Simulation summary

Compound  Space group  System  Method  Remark  Result
RhPt2Al4(10-11) surface  R-3m  10.8 Å film  HSE06 hybrid DFT  -  calculated band gap 0.00 eV
Ba2AuP(11-20) surface  R3m  11.4 Å film  r2SCAN+SOC  doubtful: it includes the strain energy of another functional's geometry  E_surf 0.40 J/m2
Zr3Pd5  P4/mmm  Cd substituting for Pd (site 2 of 3), 1 in 20  r2SCAN meta-GGA  -  density of states within about 0.4 eV of the Fermi energy 0.571 states/eV per atom
Sc6PTe3Se2  C2/m  neutral antisite tellurium on the selenium sublattice (TeSe), 36-atom cell  HISS  -  density of states within about 0.4 eV of the Fermi energy 0.339 states/eV per atom
Zr2Co2Al  Immm  (100) surface, 8.0 Å film  DFT-LDA  -  density of states within about 0.2 eV of the Fermi energy 1.027 states/eV per atom
Ni2HfGe2  P4/nmm  -  r2SCAN+rVV10  -  density of states within about 0.2 eV of the Fermi energy 0.417 states/eV per atom
Rb2TiF5  Immm  (010) surface, 15.8 Å film  HSEsol  -  net magnetization 0.12 μ_B/atom
HfSTe  -  titanium incorporated on the hafnium sublattice (TiHf) (12-fold site) in a sheet, 1 in 12  HISS  doubtful  calculated widest gap in the density of states around E_F 0.377 eV; calculated energy gap between occupied and unoccupied states 0.377 eV
WTaAs3  C2/m  (100) surface, 22.1 Å film  HSE12s  doubtful: it includes the strain energy of another functional's geometry  E_surf 0.74 J/m2
Zr3FeCu(100) surface  C2/m  3.9 Å film  HSE03  doubtful: it includes the strain energy of another functional's geometry  E_surf 1.79 J/m2
Cs2NbSeCl5(100) surface  I4mm  14.6 Å film  MS2  -  valence band maximum below the vacuum level 6.44 eV
Ti5TaRu6  Immm  neutral antisite tantalum on the ruthenium sublattice (TaRu) (next to 2 Ta and 6 Ti), 24-atom cell, from the pure elements  HSE06 hybrid DFT  doubtful: it includes the strain energy of another functional's geometry  E_f 1.94 eV
ZrTiTe4  C2/m  ultrathin sheet, 1 layer  r2SCAN+D3(BJ)  doubtful  density of states within about 0.2 eV of the Fermi energy 0.281 states/eV per atom
Pd14ZnAs  Amm2  Rh substituting for Pd (site 1 of 7), 1 in 28  r2SCAN+SOC  -  density of states within about 0.4 eV of the Fermi energy 1.078 states/eV per atom
HfIn2(001) surface  I41/amd  13.4 Å film  r2SCAN meta-GGA  -  density of states within about 0.2 eV of the Fermi energy 0.387 states/eV per atom
CsNaPb2Br6  R3  neutral Na interstitial, 30-atom cell, from the pure elements  optB86b-vdW  doubtful: it includes the strain energy of another functional's geometry  E_f -0.56 eV